Pb2P2Te5 (P-3m1) was studied in LDA, where its K_0 equals 52 GPa.
Within r2SCANh, AlInN2 (P-4m2) ([100] axis strained uniaxially by +3%) is found to have a calculated bandgap of 2.07 eV. When Al0.5In0.5N (alloy, wurtzite, P63mc) is measured, the optical gap is 2.56 eV (film, sputtered on sapphire, degenerate n-type 10^20-10^21 cm-3, Burstein-Moss shifted).
Ti2NbRhAl4 (Pmmm) was studied in SevenNet-0 (machine-learned potential), where its G_VRH equals 28.42 GPa, its Young's modulus E in the Hill approximation equals 80.21 GPa, its ν (Hill average) equals 0.411, its polycrystalline P-wave velocity equals 5.990 km s⁻¹, its v_t (polycrystal) equals 2.325 km s⁻¹ and its Θ_D (elastic) equals 312.9 K.
Co2AlNi2 (C2/m) was studied in optB88-vdW, where its calculated bandgap equals 0.00 eV.
Within HSE06, In2GaAl2N5 (Cm) (remark: doubtful: it includes the strain energy of another functional's geometry) is found to have a ΔH_mix relative to Ga3Al2N5 (Imm2) and In3Al2N5 (Imm2) of 8.585 meV atom⁻¹.
LaCo2Ga2 (I4/mmm) was studied in PBEsol, where its single-crystal elastic constant C33 equals 135.9 GPa, its single-crystal elastic constant C44 equals 42.87 GPa, its ν (Hill average) equals 0.325, its polycrystalline P-wave velocity equals 4.551 km s⁻¹, its v_t (polycrystal) equals 2.317 km s⁻¹ and its Θ_D (elastic) equals 302.3 K.
Within LAK, Ru5CoAl6 (P4/mmm) (remark: doubtful: it includes the strain energy of another functional's geometry) is found to have an E_form of -0.68 eV/atom.
Within TM, Sr2TiRuO6 (I4/m) (remark: doubtful: it includes the strain energy of another functional's geometry) is found to have an E_form of -2.62 eV/atom.